First-principles data

Q: What does DFT (r2SCAN) give for the (101) surface of Hf5Co4Pd (space group P4/mmm) (9.2 Å film) (remark: doubtful)?
A: The average DOS within approximately ±0.2 eV of the Fermi level is 0.617 states/eV per atom and the electron spin polarization in an energy window around EF is 37.68 %.

Task: estimate the hybrid DFT (HSE06) result for the (100) face of orthorhombic Ge1 Te2 Y3 (space group Immm, no. 71) (t_film = 4.2 Å).
Answer: average DOS within approximately ±0.2 eV of the Fermi level 0.518 states/eV per atom

Task: estimate the HSE06+D3(BJ) result for a sheet of monoclinic Br1 Cl1 Th1 (space group P2₁/m, no. 11) (2-layer stack).
Answer: average DOS within approximately ±0.2 eV of the Fermi level 0.319 states/eV per atom

Task: estimate the HISS result for the (100) face of tetragonal N4 Ta1 Ti4 (space group I4/m, no. 87) (t_film = 10.0 Å).
Answer: average DOS within approximately ±0.2 eV of the Fermi level 0.293 states/eV per atom

Q: What does DFT (r2SCAN) give for the (112̄0) face of rhombohedral C3 O1 Ti4 (space group R3̄m, no. 166) (t_film = 4.6 Å)?
A: The average DOS within approximately ±0.2 eV of the Fermi level is 0.319 states/eV per atom.

Q: What does r2SCAN+rVV10 give for the (100) face of tetragonal Bi1 O1 S2 Te1 (space group P4/nmm, no. 129) (t_film = 11.8 Å)?
A: The average DOS within approximately ±0.2 eV of the Fermi level is 0.262 states/eV per atom.

Q: What does DFT (r2SCAN) give for the (112̄0) face of rhombohedral Au1 Cu2 Sn3 (space group R3̄, no. 148) (t_film = 3.6 Å)?
A: The average DOS within approximately ±0.2 eV of the Fermi level is 0.602 states/eV per atom.

Q: What does DFT (PBEsol) give for the (100) surface of In10Sn4Bi (space group I4/m) (11.2 Å film) (remark: doubtful)?
A: The average DOS within approximately ±0.2 eV of the Fermi level is 0.330 states/eV per atom.

Task: estimate the HISS result for a (110) film of Cu4Al (about 12 Å thick ({210} on the underlying cubic axes), with Pt for the outermost Cu).
Answer: average DOS within approximately ±0.2 eV of the Fermi level 0.234 states/eV per atom

Task: estimate the rev-vdW-DF2 result for the (100) face of tetragonal Hf1 Si1 Ta1 (space group P4/nmm, no. 129) (t_film = 7.6 Å).
Answer: average DOS within approximately ±0.2 eV of the Fermi level 1.039 states/eV per atom

Task: estimate the HSE06+D3(BJ) result for rhombohedral Cl1 H1 Lu1 (space group R3̄m, no. 166).
Answer: average DOS within approximately ±0.2 eV of the Fermi level 0.114 states/eV per atom

Task: estimate the hybrid DFT (HSE06) result for a (110) film of Fe4CoAl (about 8 Å thick, with Ga for the outermost Al).
Answer: average DOS within approximately ±0.2 eV of the Fermi level 0.326 states/eV per atom, electron spin polarization in an energy window around EF -28.08 % and max. atomic spin moment ms 3.185 Bohr magnetons